formula & space group & functional & volume per atom [Å3/atom] \\
\hline
Pb3Cd2S3Se2 & Imm2 & r²SCAN+rVV10 & 32 \\
AlPd2Sr & Pmmn & GGA-PBEsol & 22 \\
Cd2ZnBeS4 & P-42m & r²SCAN+D4 & 21 \\
AuNaS3 & C2/c & mBEEF & 26 \\